At the harmonic transition-state theory on rev-vdW-DF2 level, the reaction RuCp2* → Ru(cyclo[CCHCHCHCH])(Cp)* + H* on Ru(0001) precovered with 3.8 CO per nm² (slab area 1.59 × 10⁻¹⁴ cm² per cell) (remark: this method missed its lab check on clean surfaces' barriers; may be too fast, as any rise to the separated fragments isn't counted) shows a log10 of the forward rate constant in s⁻¹ at 200 °C of 10.9, a log10 of the forward rate constant in s⁻¹ at 300 °C of 11.2 and a log10 of the forward rate constant in s⁻¹ at 400 °C of 11.5. According to harmonic transition-state theory on r2SCAN+rVV10//rev-vdW-DF2, the reaction Ir(acac)(CO)2* → Ir(CH3C(O)CHC(CH2)O)(CO)2* + H* on Ir(100) (acac: acetylacetonate) (remark: the same calculation in rev-vdW-DF2 missed its lab check on barriers; it probably has a faster way to split) has a log10 of the forward rate constant in s⁻¹ at 200 °C of 8.4, a log10 of the forward rate constant in s⁻¹ at 300 °C of 9.1, a log10 of the forward rate constant in s⁻¹ at 400 °C of 9.7, a log10(k_rev/s⁻¹) at 300 °C, per site at unit coverages of -1.1 and a log10 of the reactive sticking coefficient at 300 °C of 0.0. According to harmonic transition-state theory on RPBE//rev-vdW-DF2, the reaction Rh(MeCp)(chd)* → Rh(cyclo[C(CH2)CHCHCHCH])(chd)* + H* on Rh(111) precovered with 7.6 CO per nm² (1.57 nm² cell, chd: 1,3-cyclohexadiene) (remark: may be too fast, as any rise to the separated fragments isn't counted; the reactant is unbound in this method, so this means little) has a log10 of the forward rate constant in s⁻¹ at 200 °C of 8.7, a log10 of the forward rate constant in s⁻¹ at 300 °C of 9.4 and a log10 of the forward rate constant in s⁻¹ at 400 °C of 9.9.